Within DFT (LDA), a CdHgTe2(001) slab (#62) (18.0 Å film) is found to have an ionization potential of 5.10 eV.
Neutral v_{Ni} (14-fold site) in YCo4Ni8 (#12) (26-atom cell, from the pure elements) was studied in PET-OMat-S (machine-learned potential), where its formation energy E_f equals 1.52 eV.